Computed values

compound; symmetry; system; theory; remark; result; measured
Ti3Ru4Cu; Pmmm; -; WC; doubtful: it includes the strain energy of another functional's geometry; formation energy -0.48 eV per atom; -
MgLaGa₂; P4/mmm; -; MACE-MPA-0 (machine-learned potential); -; formation energy -0.41 eV per atom; -
Hf2In2N; R-3m; at 4 GPa; PBEsol; without LO-TO splitting; highest zone-center phonon 561 cm⁻¹; -
Al6PAs2Sb3; P3m1; -; PBEsol; doubtful: the gap is so narrow that the bands may be inverted; hole mass (harmonic mean over directions) 0.264 m_e; -
Ba₂SrNiO₄; C2/c; -; LDA+U; -; magnetic moment 0.25 μB per atom; -
ordered Cd₀.₇₅Hg₀.₂₅S; Cmmm; -; PET-OMat-S (machine-learned potential); -; formation energy -0.37 eV per atom; -
BaBi₂ZrO₆; R-3; -; PBEsol; doubtful; electron effective mass 0.63 electron masses; -
Ca₂Rh₃Li; R-3m; -; r2SCAN; -; "density of states within about 0.2 eV of the Fermi level 0.624 states/eV per atom; spin polarisation near the Fermi level -51.56 %; largest spin moment on one atom 0.398 μB"; -
LiCuGa₂Se₂S₂; C2; -; r2SCAN; -; electron effective mass 0.19 electron masses; -
Ba₂ZnSbO₆; Fm-3m; -; vdW-DF2; -; formation energy -2.21 eV per atom; -
LaGa₆Si; P4/mmm; -; optB88-vdW; -; volume 20.8 Å³ per atom; -
MgCd₂ZnSe₄; Pm; under 1 GPa; GW (G0W0@r²SCAN); -; calculated band gap 2.37 eV; -
HfTi₃C₂As₂; P3m1; -; MACE-MPA-0 (machine-learned potential); -; "elastic constant C44 117.4 GPa; Poisson's ratio (Hill average) 0.269; longitudinal speed of sound in a polycrystal 6.278 km/s; transverse speed of sound in a polycrystal 3.529 km/s; elastic Debye temperature 486.3 K"; -
HfSn₄S₆Se₄; P3m1; +0.75% (0001) biaxial strain; PET-OMat-S+D3(BJ) (machine-learned potential); -; volume 23.7 Å³ per atom; -
La2W4SiGe3C2; I4mm; +1.6% uniaxial strain along [110], other dimensions held; PBEsol; -; calculated band gap 0.00 eV; -
B1 gallium monophosphide; -; -; HISS; -; "density of states within about 0.2 eV of the Fermi level 0.435 states/eV per atom; mean Fermi velocity 8.712 10⁵ m/s"; -
CrSe₂ (chromium diselenide); Cmcm; -; r²SCAN+rVV10; -; highest zone-centre vibration of the computed cell 407.6 cm⁻¹; -
InAlPAs; R3m; +1% (0001) biaxial strain; PBEsol+D3; -; calculated smallest direct gap 1.062 eV; -
BaZrF6; Fm-3m; -; PBEsol; -; Poisson's ratio (Hill average) 0.347; -
Li2TlAsCl6; R-3; -; MACE-MPA-0 (machine-learned potential); -; formation energy -1.32 eV per atom; -
ScZr₄Zn; Cmmm; in the ScZr₄Mg lattice; PBEsol; -; lowest optical phonon at the zone centre (negative if imaginary) 51.59 cm⁻¹; -
Pb₄SnS₃TeSe; Imm2; -; TASK; doubtful: the cells may differ in a second way, such as a distortion that only some of them made, so their differences needn't come from the stated change; electron effective mass 0.20 electron masses; -
InGaAl2N4; P-42m; -; HSE06; -; calculated smallest direct gap 3.119 eV; -
LaPtSn₂Si; I4mm; -; PBEsol; -; bulk modulus 95 GPa; -
ScInGa₂N₄; P3m1; -; r2SCAN; -; "lowest optical phonon at the zone centre (negative if imaginary) 80.05 cm⁻¹; mean lattice thermal conductivity at 300 K 48.58 W/(m K); lattice thermal conductivity across the c axis at 300 K 59.66 W/(m K); lattice thermal conductivity along the c axis at 300 K 26.41 W/(m K); mean lattice thermal conductivity at 300 K with a single isotope of each element 50.30 W/(m K)"; -
SrInFeF6; P3m1; -; HSE06; -; lowest optical phonon at the zone centre (negative if imaginary) -102.5 cm⁻¹; -
Nb₃W₃AlSn; R3; -; HSE06; -; calculated band gap 0.00 eV; -
Si3C; P-3m1; -; LDA; -; volume 14.3 Å³ per atom; -
rhombohedral BiFeO3; R3c; +1% biaxial strain in the (10-10) plane; r2SCAN; -; "largest spin moment on one atom 3.882 μB; energy relative to the unstrained cell 0.945 meV/atom; mean in-plane stress, positive in tension 1.193 GPa"; unstrained BiFeO3 (R3c): ordered moment 3.75 μB (for Fe)
rock-salt lead monoselenide; -; under 6 GPa; HSE06; -; calculated smallest direct gap 0.380 eV; PbSe (rocksalt, Fm-3m) at ambient pressure: smallest direct gap 0.29 eV (300 K, direct)
Na₂CaSbH; P4/mmm; -; vdW-DF2; -; volume 22.6 Å³ per atom; -
Y₂In₂Se₃S₃; Cm; -; PET-OMat-S+D3(BJ) (machine-learned potential); -; bulk modulus 37 GPa; -